Simulation summary

Within BEEF-vdW, tetragonal Al1 Co1 Fe1 (space group I4mm) is found to have a magnetic moment of 1.15 μB per atom. Cu2ZnVS4 (space group I-42m) (on the lattice of Cu2ZnSnS4) was studied in DFT-PBEsol (remark: doubtful: it relaxed to a cell whose proportions differ from the given one's by over 8%), where its magnetic moment equals 0.12 μB per atom. Within LDA+U, trigonal Cl6 Cs1 In1 V1 (space group P312) (magnetic moments in a 90° spiral) is found to have a magnetic moment of 0.00 μB per atom. Within r2SCAN+D3(BJ), monoclinic Br3 V1 (space group C2/m) (AFM stacking of FM (100) layers) is found to have a magnetic moment of 0.00 μB per atom. trigonal Co5 Ir1 Ni4 (space group P3m1) was studied in DFT-r2SCAN, where its magnetic moment equals 1.29 μB per atom. MnNiZn4Cd2 (space group P4/mmm) was studied in vdW-DF-cx, where its magnetic moment equals 0.39 μB per atom. Within OFR2, tetragonal Co1 F1 O1 (space group P41212) (remark: not the ground state) is found to have a magnetic moment of 0.67 μB per atom. Within LDA+SOC, orthorhombic Cu1 F4 Pt1 (space group Immm) is found to have a magnetic moment of 0.06 μB per atom.